DFT results

* clean Si(001)-2×1, calculated in a cell of four dimers, neutral Ge atom on Si's site, 1.18 nm² surface cell: RPBE//r2SCAN+rVV10 (remark: r2SCAN+rVV10 missed its lab check) segregation energy from the ninth atomic layer to the sixth atomic layer (negative if favourable) 0.00 eV
* H₅La₂ (space group I4₁/amd), relaxed using the r2SCAN functional: HSE06 + Boltzmann transport with a constant mean free path (remark: not checked against measurements) transverse orbital magnetoresistance Δρ/ρ (averaged over three axes, with field times mean free path at 100 T nm) 0.99 %, transverse orbital magnetoresistance Δρ/ρ (averaged over three axes, with field times mean free path at 1000 T nm) 32 %, longitudinal orbital magnetoresistance Δρ/ρ (averaged over three axes, with field times mean free path at 100 T nm) 0.23 %, longitudinal orbital magnetoresistance Δρ/ρ (averaged over three axes, with field times mean free path at 1000 T nm) 6.2 %
* Al–Ba pair (neutral atoms, isolated), lowest-energy state found, with respect to the isolated atoms: scalar-relativistic MP2 (remark: not checked against measurements) interaction energy (2.2 Å apart) 2.459 eV, interaction energy (2.4 Å apart) 1.138 eV, interaction energy (2.6 Å apart) 0.304 eV
* one N atom replacing one O atom in amorphous In-Ga-Zn oxide (In:Ga:Zn atomic ratio 1:1:4), on a threefold O site with Ga (1.85, 1.85 Å) and Zn (1.92 Å) neighbors in the defect-free host, Fermi energy at the conduction band edge, with respect to ½N₂ and ½O₂: DD-PBE0 (remark: a learned potential made the glass; not checked against measurements, and a related check on crystals missed; a single hole may be bound too weakly; one site in one model) formation energy (charge 0) 4.49 eV